First-principles data

cadmium selenide (P6₃/mmc) was studied in r2SCAN (remark: doubtful: it includes the strain energy of another functional's geometry), where its energy difference ΔE with respect to the wurtzite phase equals 139.9 meV per atom.

Within PET-OMat-S (machine-learned potential), rock-salt zinc telluride is found to have an energy difference ΔE with respect to the wurtzite phase of 296.6 meV per atom.

Within PBE+D3(BJ), cadmium sulfide (P6₃/mmc) is found to have an energy difference ΔE with respect to the wurtzite phase of 104.1 meV per atom.

Within r2SCAN+rVV10, boron nitride (P6₃/mmc) is found to have an energy difference ΔE with respect to the wurtzite phase of 1842 meV per atom.